Formula; Space group; System; Theory; Specific surface energy [J m⁻²]
Tb₂Al₃Si₂; C2/m, no. 12; (001) face, outermost layer a half layer of Al, subsurface Al and Tb; r2SCAN; 1.19
rock-salt AmSb; -; (110) face, outermost layer AmSb, subsurface AmSb; r2SCAN+rVV10; 1.05